Calculated properties

crystal  symmetry  case  functional  cell volume per atom [Å³ per atom]
rubidium potassium gold phosphide (RbK4AuP2)  R-3m, No. 166  -  MACE-MPA-0+D3(BJ) (machine-learned potential)  28.9
La4RuAu intermetallic  Cmmm, No. 65  -  DFT-r2SCAN  35.3
BaPtGa  P4/nmm  -  DFT-PBEsol  26.7
Sr5SSe4  I4/mmm, No. 139  at 1 GPa  revTPSS  29.6
Cd3ZnS2Se2  R3m, No. 160  -  DFT-PBEsol  19.9
TaPt8 intermetallic  I4/mmm, No. 139  +0.8% uniaxial strain along [100]  DFT-PBEsol  15.2
lanthanum nickel palladium arsenide (LaNiPdAs2)  I-4m2, No. 119  +1% biaxial strain in the (110) plane  MACE-MPA-0 (machine-learned potential)  18.8
SrAgAuAl3 intermetallic  P63/mmc, No. 194  -  PET-OMAD-S (machine-learned potential)  19.6